Calculated properties

r2SCAN+rVV10 predicts that Mg2 cluster on H-terminated Si(111) (one H per top Si atom) (lowest-energy geometry found, no chemical reaction with the support) (remark: this method missed its lab check) has an energy gain per atom on clustering of isolated adatoms (positive if clustering is favourable) of 0.11 eV, an energy required to detach a single atom from the cluster onto the bare surface as an isolated adatom of 0.21 eV, a formation energy per atom relative to the bulk metal of 1.60 eV and a per-atom atomization energy of the supported cluster, to free atoms and the bare surface of 0.21 eV.
DFT (PBEsol) predicts that a 6-atom Ag cluster on TiN(111), with a full layer of O in the places of the next N (lowest form found, unreacted with the surface) (remark: the same calculation in r2SCAN+rVV10 missed its lab check; an idealized termination) has an energy gain per atom on clustering of isolated adatoms (positive if clustering is favourable) of 0.82 eV, an energy required to detach a single atom from the cluster onto the bare surface as an isolated adatom of 1.19 eV, a formation energy per atom relative to the bulk metal of 1.16 eV, a per-atom atomization energy of the supported cluster, to free atoms and the bare surface of 1.93 eV, a fragmentation energy into adsorbed clusters of 4 and 2 atoms of 1.83 eV and a fragmentation energy into adsorbed clusters of 3 and 3 atoms of 0.86 eV.
DFT (PBEsol) predicts that Ti ad-cluster of 6 atoms on Ru(0001) (lowest-energy geometry found, no chemical reaction with the support) (remark: the same calculation in r2SCAN+rVV10 missed its lab check; a larger cell may hold a lower, longer shape) has an energy gain per atom on clustering of isolated adatoms (positive if clustering is favourable) of -0.20 eV, an energy required to detach a single atom from the cluster onto the bare surface as an isolated adatom of -0.41 eV, a formation energy per atom relative to the bulk metal of -0.72 eV, a per-atom atomization energy of the supported cluster, to free atoms and the bare surface of 6.54 eV, a fragmentation energy into adsorbed clusters of 4 and 2 atoms of -0.60 eV and a fragmentation energy into adsorbed clusters of 3 and 3 atoms of -0.87 eV.
DFT (PBEsol) gives a 5-atom Mo cluster on α-cristobalite SiO2(101) with 2.4 OSiMe3 and 2.4 OH per nm² (lowest form found, unreacted with the surface) (remark: the same calculation in r2SCAN+rVV10 missed its lab check; an atom lies within the surface; may include a change of the surface itself; rests on an intact structure that is metastable against reacting with the surface) an energy gain per atom on clustering of isolated adatoms (positive if clustering is favourable) of 3.64 eV and an energy required to detach a single atom from the cluster onto the bare surface as an isolated adatom of 5.14 eV.
rev-vdW-DF2 predicts that a 2-atom Au cluster on hydroxylated α-Al2O3(0001), with 15.3 bridging OH per nm² (lowest form found, unreacted with the surface) (remark: the same calculation in r2SCAN+rVV10 missed its lab check) has an energy gain per atom on clustering of isolated adatoms (positive if clustering is favourable) of 1.11 eV, an energy required to detach a single atom from the cluster onto the bare surface as an isolated adatom of 2.21 eV, a formation energy per atom relative to the bulk metal of 1.45 eV and a per-atom atomization energy of the supported cluster, to free atoms and the bare surface of 1.92 eV.
r2SCAN+rVV10 predicts that a supported W_5 cluster on the θ-TaN(0001) surface with a complete NH layer in the next N positions (lowest-energy geometry found, no chemical reaction with the support) (remark: this method missed its lab check; a larger cell may hold a lower, longer shape; rests on an intact structure that is metastable against reacting with the surface; the program warned about an electronic state; the slab's magnetism may be an artefact; an idealized termination) has an energy gain per atom on clustering of isolated adatoms (positive if clustering is favourable) of 0.87 eV, an energy required to detach a single atom from the cluster onto the bare surface as an isolated adatom of 0.81 eV, a formation energy per atom relative to the bulk metal of 3.13 eV, a per-atom atomization energy of the supported cluster, to free atoms and the bare surface of 5.23 eV and a fragmentation energy into adsorbed clusters of 3 and 2 atoms of 1.94 eV.